{"formula": "tetragonal ordered K₁.₅Na₀.₅Se", "sg": "P4̄m2", "xc": "DFT-LDA", "harmonic mean of the directional hole effective masses [m₀]": 2.598, "Hill shear modulus [GPa]": 8.15, "Young's modulus E in the Hill approximation [GPa]": 21.82, "ω_max(Γ) of the simulation cell [cm⁻¹]": 177.6, "enthalpy of mixing ΔH_mix from the Fm3̄m end members K₂Se and Na₂Se [meV/atom]": 29.14}
{"formula": "monoclinic MoSeTe", "sg": "Cm", "case": "atomically thin sheet, 1L nanosheet", "xc": "rev-vdW-DF2", "harmonic mean of the directional hole effective masses [m₀]": 0.852}
{"formula": "cubic NiO₆Pb₂W", "sg": "Fm3̄m", "xc": "SCAN", "harmonic mean of the directional hole effective masses [m₀]": 0.682, "highest spin magnetic moment among all atomic sites [μ_B]": 1.703}
{"formula": "monoclinic AsIn₃P₂", "sg": "Pm", "xc": "DFT (PBE)", "remark": "doubtful: the gap is so narrow that the bands may be inverted", "harmonic mean of the directional hole effective masses [m₀]": 0.058}
{"formula": "Ge4HfSn2SiO16", "sg": "P1", "xc": "DFT (PBEsol)", "remark": "doubtful", "harmonic mean of the directional hole effective masses [m₀]": 4.866}
{"formula": "tetragonal ordered Cs₀.₂₅K₀.₇₅Cl₀.₅I₀.₅", "sg": "I4/mmm", "xc": "DFT (PBEsol)", "remark": "doubtful", "harmonic mean of the directional hole effective masses [m₀]": 1.189}
{"formula": "monoclinic ordered GeSe₁.₅S₀.₅", "sg": "C2", "xc": "r²SCAN+D3(BJ)", "harmonic mean of the directional hole effective masses [m₀]": 0.480}
{"formula": "trigonal BiBr₃", "sg": "P3̄1m", "case": "atomically thin sheet, 1L nanosheet", "xc": "rSCAN", "harmonic mean of the directional hole effective masses [m₀]": 2.507}